Calculated properties

derived from the RPA on the volume (on r2SCAN's orbitals) gives Mg2BO4H (P21) a density (RPA) of 2.03 g/cc.